DFT results

formula  space group  method  remark  alloy formation enthalpy from the R3m parent compounds GaBP₂ and AlBP₂ [meV/atom]
Al2GaB3P6  Cm  r2SCAN meta-GGA  doubtful: it includes the strain energy of another functional's geometry  -0.057